formula & space group & case & method & result \\
\hline
CuRhTa$_{2}$ & P4/mmm & - & GGA-PBEsol & near-Fermi-level density of states (DOS, window half-width ≈ 0.2 eV) 0.970 states/eV per atom; average band velocity magnitude at E$_{F}$ 3.961 10⁵ m/s; polarization-averaged intraband plasma energy 6.290 eV; Drude plasma frequency for light polarized in the basal plane 6.584 eV; intraband plasma energy for polarisation parallel to the c axis 5.657 eV; (ρλ)_avg over directions 6.480 10⁻¹⁶ Ω m² \\
Fe$_{5}$Nb & F$\bar{4}$3m & at 6 GPa & r²SCAN & near-Fermi-level density of states (DOS, window half-width ≈ 0.2 eV) 0.643 states/eV per atom; spin polarisation in the vicinity of the Fermi level -34.05 %; largest on-site spin moment 3.055 μB \\